First-principles data

r²SCAN+D3(BJ) predicts that SnMo3S7Te (P3m1) has a heat of formation of -0.67 eV per atom.